Computed values

TiRuNiGa [P4mm] by PET-OMat-S (machine-learned potential) (remark: without LO-TO splitting) -> highest zone-center phonon frequency 318 cm⁻¹